[Te(H2PO4)(OH)3(H2O)] (solvent: water), square pyramidal, singlet, ligand bound by 1 phosphoryl O, protonated at phosphoryl O ×2; ligand, in any protonation state: phosphate by ωB97M-V/SMD//B3LYP-D4 with 12 explicit outer waters => summed IAO partial charge of the outer waters 0.17 e
aqueous [Sn(C3H3O4)(H2O)3]⁺, seesaw, singlet, ligand bound by 1 carboxyl O, protonated at carboxyl O; ligand, in any protonation state: malonate by ωB97M-V/SMD//B3LYP-D4 with 12 explicit outer waters => summed IAO partial charge of the outer waters 0.26 e